Simulation summary

| Formula | Space group | Case | Functional | Calculated blueshift of the optical absorption onset from the electronic band gap, spin–orbit effects included [eV] | Refractive index at 589 nm including spin-orbit coupling | SOC-included refractive-index anisotropy Δn at 589 nm |
|---|---|---|---|---|---|---|
| Zn<sub>6</sub>Ge<sub>3</sub>Se<sub>5</sub>S<sub>7</sub> | Cm | gap: HSE06, wavelength: 589, thickness: 500 | an independent-particle absorption spectrum with spin-orbit coupling (r²SCAN, with HSE06's shift) | 0.00 | 2.57 | 0.049 |
| Ca<sub>2</sub>P<sub>2</sub>Se<sub>6</sub> | P2<sub>1</sub>/c | gap: HSE06, wavelength: 589, thickness: 500 | an independent-particle absorption spectrum with spin-orbit coupling (r²SCAN, with HSE06's shift) | 0.12 | 2.67 | 0.093 |